Simulation summary

According to LDA, Al-doped m-ZrO₂ (P21/c), 12.5 cat% Al, with 3.12% compensating O vacancies (stress-free, one quasi-random Zr28Al4O62 cell) has an average clamped static dielectric constant of 18.9, a smallest principal value of εr^S (static) of 16.3, a median principal value of the static relative permittivity tensor, constant strain of 19.8 and a largest eigenvalue of the static dielectric tensor at fixed strain of 20.5.